PBEsol gives rhombohedral Nb7Zn2C6 (space group R-3m) an energy of formation of -0.51 eV per atom.
r2SCAN gives Au2InAl2Sn (space group Cmc21) an energy of formation of -0.28 eV per atom.
r2SCAN+rVV10 gives monoclinic Pt18Te17 (space group Cm) an energy of formation of -0.31 eV per atom.
HSE06+D3 gives Lu2Te3 (space group R-3m) an energy of formation of -1.48 eV per atom.
r2SCAN gives Sc6WC6 (space group R-3) an energy of formation of -0.56 eV per atom.
r2SCAN+rVV10 predicts that monoclinic Cd6ZnSb2Te4 (space group P21/c) has an energy of formation of -0.33 eV per atom.
r2SCAN gives monoclinic Rb2CaHgF6 (space group P21/c) an energy of formation of -2.94 eV per atom.
r2SCAN predicts that monoclinic Hf2GeSi3 (space group C2) has an energy of formation of -0.46 eV per atom.